Calculated properties

According to MACE-MPA-0 (machine-learned potential), BaSn₃O₄ (space group P6̄2c, hexagonal) has a modulus of rigidity (Hill average) of 18.64 GPa, a polycrystalline Young's modulus (Hill) of 48.44 GPa, a single-crystal elastic constant C11 of 51.62 GPa, a single-crystal elastic constant C12 of 34.77 GPa, a single-crystal elastic constant C13 of 22.00 GPa and a single-crystal elastic constant C33 of 111.2 GPa. At the DFT-PBEsol level, LiRuF6 (space group R-3) shows a calculated energy band gap of 1.06 eV.